formula & symmetry & case & functional & remark & result \\
\hline
Co1 O8 Rh3 & R$\bar{3}$m & - & HSE06+D3(BJ) & - & calculated E$_{gap}$ 0.00 eV \\
Bi1 O1 Se1 & I4/mmm & - & PBEsol+D3 & - & bulk modulus K 85 GPa \\
Be1 S2 Zn1 & Pmc2$_1$ & - & SG4 & - & bulk modulus K 88 GPa \\
Cr1 Mo3 W2 & Amm2 & - & rev-vdW-DF2 & doubtful: it includes the strain energy of another functional's geometry & heat of formation 0.05 eV/atom \\
AlPt2In & Cmcm & - & GGA-PBEsol & - & bulk modulus K 139 GPa \\
In3AlSbN3 & Pmm2 & - & PET-OMAD-S (machine-learned potential) & without LO-TO splitting & maximum zone-center phonon frequency (no LO-TO splitting) 576 cm⁻¹ \\
Al2 Sr1 & I4$_1$/amd & - & r²SCAN & - & atomic volume 27.6 Å³/atom \\
LiTlS2 & P-4m2 & - & r²SCAN & - & heat of formation -0.77 eV/atom \\
Mo1 Nb3 Ti4 & P4/mmm & - & WC & - & DOS within ~0.2 eV of E$_F$ 1.822 states/eV per atom \\
Mg3 S1 Te2 & Cc & at p = 1.5 GPa & vdW-DF-cx & - & calculated smallest valence-to-conduction band gap at the same k-point 2.515 eV \\
Au1 Ca1 Ga1 In1 & C2/m & at p = 4.5 GPa & PET-OMat-S (machine-learned potential) & - & lowest optical phonon frequency at Γ (imaginary shown as negative) 63.35 cm⁻¹ \\
N1 Ni1 Sn3 & Cmcm & - & optPBE-vdW & - & DOS within ~0.2 eV of E$_F$ 0.421 states/eV per atom \\